Computed values

We ran HSE on substitutional Bi on the Sn site in MoNbSn4 (space group I4/mcm) (1/16 substitution) and found that its substitution energy is 0.29 eV.
We ran r2SCAN+SOC on Al substituting for B in BaPt4B4 (space group I4/m) (1 in 12) (remark: doubtful: it includes the strain energy of another functional's geometry) and found that its substitution energy is -0.59 eV.
When the (110) surface of NaCdAs (space group F-43m) (9.2 Å film) is calculated with SCAN+rVV10 (remark: doubtful: it includes the strain energy of another functional's geometry), the surface formation energy is 0.49 J m-2.
We ran HSEsol on substitutional Li on the Ir site in Al3Ir (space group P6_3/mmc) (x_Li = 12.5%) and found that its near-Fermi-level density of states (DOS, window half-width ≈ 0.4 eV) is 0.199 states/eV per atom.
When a (110) slab of Hg2SSe (space group I-42d) (6.4 Å thin film) is calculated with r²SCAN, the average nearest-neighbor distance is 2.533 Å, the separation of the film's two opposite outermost atomic planes is 4.766 Å and the minimum interatomic distance is 2.480 Å.
When a (0001) slab of F6MgMn2 (space group R-3) (10.1 Å thin film) is calculated with HSE, the conduction band minimum below the vacuum level is 2.71 eV.
When CuInSn (space group F-43m) is calculated with PET-OMAD-S (machine-learned potential), the longitudinal wave velocity of the polycrystalline aggregate is 3.386 km s⁻¹, the transverse elastic wave velocity in the polycrystal is 1.539 km s⁻¹ and the θ_D^el is 187.3 K.
When Pd4Te (space group P-42_1c) is calculated with MACE-MPA-0 (machine-learned potential), the compression modulus is 128 GPa.
We ran HSE on Ba4GeO8Sn (space group Pm) and found that its calculated energy band gap is 4.40 eV.
We ran MS0 on the (11-20) surface of LaSc2NO2 (space group P-3m1) (9.7 Å film) and found that its calculated energy band gap is 0.00 eV.
When substitutional Ru on the Ge site in L12 GeNi3 (space group Pm-3m) (1/8 substitution) is calculated with r²SCAN, the near-Fermi-level density of states (DOS, window half-width ≈ 0.4 eV) is 0.701 states/eV per atom, the spin polarization ratio near the Fermi energy is -21.46 %, the M_tot per cell is 6.215 μ_B and the largest single-site spin moment (m_max) is 1.648 μ_B.
When a (100) slab of Cu3Sn (space group I4/mmm) (3.8 Å thin film) is calculated with HSE (remark: doubtful: it includes the strain energy of another functional's geometry), the surface formation energy is 0.98 J m-2.
When MoCoGa (space group I4mm) is calculated with PET-OMat-S (machine-learned potential), the compression modulus is 185 GPa.
We ran HSE06+D3(BJ) on a nanosheet of Pt2SSe3 (space group Cm) (2L) (remark: doubtful: this k-mesh is coarse for a metal) and found that its VBM depth below vacuum is 5.83 eV.
When TiRh2Au6 (space group Immm) is calculated with r²SCAN, the ρ_calc is 16.09 g/cc, the average nearest-neighbor distance is 2.682 Å, the length of lattice vector a is 4.148 Å, the unit cell dimension b is 8.344 Å, the unit cell dimension c is 8.563 Å and the average distance from Rh to its 12 nearest neighbors is 2.877 Å.
When substitutional Au on the Cu site in L12 Cu3Zn (1/24 substitution) is calculated with SevenNet-l3i5 (machine-learned potential), the substitution energy is 0.05 eV.
We ran HSE on a (11-20) slab of Sn3SrTi (space group P6_3/mmc) (3.5 Å thin film) (remark: doubtful: it includes the strain energy of another functional's geometry) and found that its surface formation energy is 1.11 J m-2.
When substitutional C on the P site (site 3 of 5) in AsNb8P7 (space group Amm2) (1/14 substitution) is calculated with optPBE-vdW, the substitution energy is 2.29 eV.
When a (001) thin film of GeHfNb2 (thickness: approx. 8 Å, indexing: ordered cell, substitution: Ta for outermost Nb) is calculated with r²SCAN, the work function φ is 4.38 eV.
When a neutral Sb vacancy (site 2 of 3) in Al6AsSb5 (space group Pmm2) (supercell of 48 atoms) is calculated with r²SCAN, the avg. 1NN radial relaxation around the defect (+ outward, − inward) is -0.390 Å and the maximum host-atom displacement Δr_max is 0.447 Å.
When a neutral W-on-Mo antisite defect in Mo2S10Sn2W (space group P1) (30-atom simulation cell, with respect to the elemental phases) is calculated with DFT-LDA (remark: doubtful: it includes the strain energy of another functional's geometry), the defect formation energy is 0.14 eV.
When substitutional B on the C site (next to 3 Si and 1 Ti) in C5NbSi2Ti2 (space group P3m1) (1/15 substitution) is calculated with r²SCAN, the substitution energy is 0.68 eV.
When substitutional La on the Ba site in BaGa2Pt2 (space group I4/mmm) (1/5 substitution) is calculated with r²SCAN, the length of lattice vector a is 4.372 Å, the unit cell dimension c is 11.01 Å, the average distance from the dopant site to its 16 nearest neighbors is 3.441 Å and the volumetric strain based on volume per atom is -1.624 %.
We ran rVV10 on a nanosheet of AlGeTe3 (space group P-31m) (2L) and found that its directionally averaged hole effective mass (harmonic mean) is 0.239 m0.
When a neutral Ba vacancy in Ba3Cr2S6 (space group R-3c) (44-atom simulation cell, with respect to the elemental phases) is calculated with GGA-PBEsol (remark: not the ground state), the defect formation energy is 4.98 eV.
We ran MACE-MPA-0 (machine-learned potential) on Al substituting for Zn in BeZnS2 (space group Pna21) (1 in 8) and found that its substitution energy is -0.32 eV.
We ran HSE on a (010) slab of InNi2Te (space group Pbcm) (10.2 Å thin film) and found that its near-Fermi-level density of states (DOS, window half-width ≈ 0.2 eV) is 0.473 states/eV per atom.
We ran DD-r2SCANH on substitutional C on the N site (next to 1 In, 3 Sc and 2 Y) in In3N8Sc3Y2 (space group Cmm2) (1/16 substitution) and found that its calculated electronic gap between occupied and empty levels is 1.308 eV, its M_tot per cell is 1 μ_B and its largest single-site spin moment (m_max) is 0.589 μ_B.
We ran PET-OMAD-S (machine-learned potential) on Cs2CaCd2S4 (space group C2/m) (remark: without LO-TO splitting) and found that its highest phonon wavenumber at q = 0 (without LO–TO splitting) is 291 cm-1.
We ran HSE on substitutional W on the Hf site in AsHf2P (space group R-3m) (1/32 substitution) and found that its substitution energy is 3.08 eV.
When a (110) slab of GaMgNiRu (space group F-43m) (10.5 Å thin film) is calculated with r²SCAN, the surface formation energy is 1.75 J m-2.
We ran GGA-PBEsol on a neutral Pt vacancy in MgPt4Pd4 (space group I4/mmm) (27-atom cell, from the pure elements) and found that its defect formation energy is 1.64 eV.